Simulation summary

[r2SCAN+rVV10] LaBiSe [P4/nmm]: incompressibility = 65 GPa
[r2SCAN] Zr5RuSb3 [P6_3/mcm]: incompressibility = 118 GPa
[r2SCAN] ThCr2Si2-type LaCo2P2 [I4/mmm]: incompressibility = 123 GPa
[r2SCAN] TiCu4 [Pnma]: incompressibility = 160 GPa
[r2SCAN+rVV10] BiInTe [P2_1/m]: incompressibility = 25 GPa
[r2SCAN] magnesium zirconate (MgZrO3) [R3c]: incompressibility = 161 GPa
[r2SCAN] Ga2GeS [I-42d]: incompressibility = 65 GPa
[r2SCAN] PbTi2O6 [Pbcn]: incompressibility = 187 GPa
[r2SCAN+rVV10] rock-salt rubidium bromide: incompressibility = 16 GPa [experiment: bulk modulus = 13 GPa (rocksalt, 293 K)]
[r2SCAN] ZrNbAg [P4/nmm]: incompressibility = 130 GPa
[r2SCAN+rVV10] MgHgCd2S4 [Pmn2_1]: incompressibility = 62 GPa
[r2SCAN+D4] Sb3TeSe2 [P-3m1]: incompressibility = 32 GPa